Computed values

| Formula | Symmetry | System | measured | Theory | Formation energy [eV per atom] |
|---|---|---|---|---|---|
| Ba24MgZr5O36 | #2 | - | - | r²SCAN0 | -3.00 |
| nickel nitrate | #148 | - | Ni(NO3)2 (phase not stated): formation enthalpy -99.2 kcal/mol (298 K) | r²SCAN+U+rVV10 | -0.57 |
| sodium calcium orthosilicate | #198 | - | - | DFT (r2SCAN) | -2.61 |
| Sr4Au7 | #10 | - | - | r²SCAN+rVV10 | -0.72 |
| KCuHgHfO4 | #10 | - | - | hybrid DFT (HSE06) | -1.79 |
| A15 Ta3Au | #223 | - | - | DFT (r2SCAN) | -0.06 |
| Sm3AlO6 | #148 | - | - | r²SCAN+rVV10 | -3.62 |
| Rb3Y6Ni4Bi5Se2 | R3m | - | - | DFT (r2SCAN) | -0.94 |
| BaPd2Zn2 | #139 | - | - | DFT (r2SCAN) | -0.53 |
| Ti2GaSnC | #160 | - | - | DFT (r2SCAN) | -0.62 |
| FeNi5Ge3 | #193 | - | - | DFT (r2SCAN) | -0.19 |
| Zn11InTe8Se4 | #1 | - | - | r²SCAN+rVV10 | -0.57 |
| Sc10Zr5Ru10Ag9Al | #79 | - | - | DFT (r2SCAN) | -0.53 |
| NaSr3GaSbAsTe2 | P21/c | - | - | r²SCAN+rVV10 | -1.32 |
| KHg2AlS4 | #121 | - | - | r²SCAN+rVV10 | -0.81 |
| Nb2WRe5N12 | #38 | - | - | DFT-PBEsol | -0.40 |
| Pd3Cu2 | #166 | - | - | DFT (r2SCAN) | -0.07 |
| Cu5GaSi2Se8 | #1 | - | - | r²SCANh | -0.43 |
| Cd3ZnO4 | #31 | - | - | DFT (r2SCAN) | -1.32 |
| AgSeO3 | #12 | - | - | vdW-DF-cx | -0.50 |
| LiCa2Rh2 | #71 | - | - | DFT (r2SCAN) | -0.33 |
| CuTi32N16 | #115 | spin polarization neglected | - | DFT (r2SCAN) | -1.36 |
| γ′-TiCo3 | - | - | - | DFT-PBEsol | -0.29 |
| TlAl3N4 | #31 | - | - | DFT (r2SCAN) | -0.97 |